{"compound": "[NbF₄(OH)(H₂O)] in water", "system": "distorted coordination octahedron, total spin 0", "method": "B3LYP-D4/C-PCM with no outer waters", "shortest bond distance d(Nb–F) [Å]": 1.910, "Nb–F bond length (max) [Å]": 1.916, "Nb–O distance to the hydroxido ligand [Å]": 1.819, "niobium–water bond length [Å]": 2.258}